We ran GLLB-SC on CsO (space group Immm) (+1% uniaxial strain along [001]) and found that its calculated smallest direct gap is 4.806 eV.

We ran HSE06@PBE on a 2D sheet of GaSe (strained +1% along both in-plane axes) and found that its ionization energy is 6.25 eV.

We ran PBE+D3(BJ) on Al2B3N5 (space group C2) and found that its calculated smallest direct gap is 3.851 eV.

We ran r2SCAN on MgBeO2 (space group P3m1) (+0.5% uniaxial strain along [1-100]) and found that its calculated band gap is 5.26 eV.